Calculated properties

an intermediate of the gas-phase oxidative addition Pt(acac)2 + CH4 → PtH(acac)2(CH3), singlet, with both the old and the new bonds; acac: acetylacetonate; ωB97X-D3(BJ); entropy minus the summed entropies of the isolated reactants, all at 1 bar and 298 K -100.8 J/(mol K); overall charge on the first reactant's atoms by Hirshfeld (stockholder) partitioning -0.10 e
the reactant complex of the gas-phase ligand exchange NiH(tmeda)Cl + BH3 → NiH2(tmeda) + BH2Cl, triplet; tmeda: tetramethylethylenediamine; ωB97X-D3(BJ) (ωB97X-V for some structures) (remark: a ground state's spin is unsure); entropy minus the summed entropies of the isolated reactants, all at 1 bar and 298 K -154.4 J/(mol K)
intermediate of the gas-phase silylation Rh(Me-amd)(CO)2 + Si2H6 → Rh(SiH3)(CO)2 + SiH3N(C(CH3)(NCH3))(CH3), singlet, whose only reacting bonds are the old Rh-N and the new Rh-Si; Me-amd: N,N'-dimethylacetamidinate; ωB97X-D3(BJ); entropy minus the summed entropies of the isolated reactants, all at 1 bar and 298 K -162.0 J/(mol K); additional inter-reactant Rh–Si bond distance 2.34 angstrom; Mayer bond order (MBO) of the additional Rh–Si bond linking the reactants 0.83; overall charge on the first reactant's atoms by Hirshfeld (stockholder) partitioning 0.24 e
MoO2(OH)Br···H2O precursor complex on the gas-phase protolysis pathway to MoO2(OH)2 + HBr, spin multiplicity 1; ωB97X-D3(BJ); entropy minus the summed entropies of the isolated reactants, all at 1 bar and 298 K -139.2 J/(mol K); overall charge on the first reactant's atoms by Hirshfeld (stockholder) partitioning -0.12 e
post-reactive complex for PtH(CH3)(CO)2 + BH3 → PtH2(CO)2 + BH2CH3 (ligand exchange, gas phase), spin multiplicity 1; ωB97X-D3(BJ); entropy minus the summed entropies of the isolated reactants, all at 1 bar and 298 K -159.0 J/(mol K); additional inter-reactant Pt–B bond distance 2.29 angstrom; Mayer bond order (MBO) of the additional Pt–B bond linking the reactants 0.26; additional inter-reactant Pt–H bond distance 1.85 angstrom; Mayer bond order (MBO) of the additional Pt–H bond linking the reactants 0.35; overall charge on the first reactant's atoms by Hirshfeld (stockholder) partitioning 0.26 e
pre-reaction complex of the gas-phase ligand exchange Hf(CH3O)4 + Zn(C2H5)2 → Hf(C2H5)(CH3O)3 + Zn(C2H5)(CH3O), spin multiplicity 1; ωB97X-D3(BJ); entropy minus the summed entropies of the isolated reactants, all at 1 bar and 298 K -185.2 J/(mol K); overall charge on the first reactant's atoms by Hirshfeld (stockholder) partitioning 0.08 e
an intermediate of the gas-phase ligand exchange Mo(CH2CHCH2)Cp(CO)2 + TiCl4 → MoCpCl(CO)2 + Ti(CH2CHCH2)Cl3, singlet, with both the old and the new bonds; ωB97X-D3(BJ); entropy minus the summed entropies of the isolated reactants, all at 1 bar and 298 K -178.6 J/(mol K); additional inter-reactant Mo–Ti bond distance 3.31 angstrom; Mayer bond order (MBO) of the additional Mo–Ti bond linking the reactants 0.17; overall charge on the first reactant's atoms by Hirshfeld (stockholder) partitioning 0.34 e
the reactant complex of the gas-phase ligand exchange ScBr3 + In(CH3)3 → Sc(CH3)Br2 + In(CH3)2Br, singlet; ωB97X-D3(BJ); entropy minus the summed entropies of the isolated reactants, all at 1 bar and 298 K -161.7 J/(mol K); overall charge on the first reactant's atoms by Hirshfeld (stockholder) partitioning -0.32 e
WO2Cl2···PH3 precursor complex on the gas-phase protolysis pathway to WO2(PH2)Cl + HCl, spin multiplicity 1; ωB97X-D3(BJ); entropy minus the summed entropies of the isolated reactants, all at 1 bar and 298 K -147.9 J/(mol K); overall charge on the first reactant's atoms by Hirshfeld (stockholder) partitioning -0.34 e
an intermediate of the gas-phase oxidative addition Ru(CH2CHCH2)2 + N2H4 → Ru(CH2CHCH2)2(NH2)2, singlet, with both the old and the new bonds; ωB97X-D3(BJ); entropy minus the summed entropies of the isolated reactants, all at 1 bar and 298 K -179.7 J/(mol K); overall charge on the first reactant's atoms by Hirshfeld (stockholder) partitioning -0.35 e
post-reactive complex for Zr(CH3)Cl3 + Al(CH3)3 → Zr(CH3)2Cl2 + Al(CH3)2Cl (ligand exchange, gas phase), spin multiplicity 1; ωB97X-D3(BJ); entropy minus the summed entropies of the isolated reactants, all at 1 bar and 298 K -190.1 J/(mol K); additional inter-reactant Zr–Al bond distance 2.78 angstrom; Mayer bond order (MBO) of the additional Zr–Al bond linking the reactants 0.15; additional inter-reactant Zr–C bond distance 2.65 angstrom; Mayer bond order (MBO) of the additional Zr–C bond linking the reactants 0.33; overall charge on the first reactant's atoms by Hirshfeld (stockholder) partitioning -0.11 e
intermediate of the gas-phase ligand exchange NiCp(NO) + AlCl3 → NiCl(NO) + AlCpCl2, S = 0, new bonds formed and old bonds not yet broken; ωB97X-D3(BJ) (remark: spin-contaminated); entropy minus the summed entropies of the isolated reactants, all at 1 bar and 298 K -151.3 J/(mol K); additional inter-reactant Ni–Cl bond distance 2.45 angstrom; Mayer bond order (MBO) of the additional Ni–Cl bond linking the reactants 0.37; overall charge on the first reactant's atoms by Hirshfeld (stockholder) partitioning 0.10 e; absolute value of the total spin population summed over the first reactant's atoms 0.05
the product complex of the gas-phase abstraction Rh(Me-amd)(CO)2 + F → Rh(CH3NC(CH3)NCH2)(CO)2 + HF, doublet; Me-amd: N,N'-dimethylacetamidinate; ωB97X-D3(BJ); entropy minus the summed entropies of the isolated reactants, all at 1 bar and 298 K -120.0 J/(mol K); overall charge on the first reactant's atoms by Hirshfeld (stockholder) partitioning 0.30 e; summed atomic spin populations Σρ_spin of the reactant 1 fragment 1.00
reactant-side complex (gas-phase insertion, TaI5 + SiHCl → Ta(SiHClI)I4), spin multiplicity 1; ωB97X-D3(BJ); entropy minus the summed entropies of the isolated reactants, all at 1 bar and 298 K -169.3 J/(mol K); additional inter-reactant Ta–H bond distance 1.92 angstrom; Mayer bond order (MBO) of the additional Ta–H bond linking the reactants 0.42; overall charge on the first reactant's atoms by Hirshfeld (stockholder) partitioning 0.10 e
intermediate of the gas-phase reaction Hf(CH3O)3Cp + cyclo[NHSiH2NHSiH2] → Hf(NHSiH2NHSiH2OCH3)(CH3O)2Cp, singlet, with both the old and the new bonds, off the path; second reactant: a molecular model of a silazane ring of two Si; surface modeled: silicon nitride; ωB97X-D3(BJ) (remark: a structure keeps a stray imaginary mode); entropy minus the summed entropies of the isolated reactants, all at 1 bar and 298 K -207.4 J/(mol K)
reactant complex of the gas-phase abstraction Ru(MeCp)2 + O → Ru(cyclo[C(CH2)CHCHCHCH])(MeCp) + OH, triplet electronic state; ωB97X-D3(BJ); entropy minus the summed entropies of the isolated reactants, all at 1 bar and 298 K -111.7 J/(mol K); additional inter-reactant Ru–O bond distance 2.49 angstrom; Mayer bond order (MBO) of the additional Ru–O bond linking the reactants 0.41; overall charge on the first reactant's atoms by Hirshfeld (stockholder) partitioning 0.25 e; summed atomic spin populations Σρ_spin of the reactant 1 fragment 0.56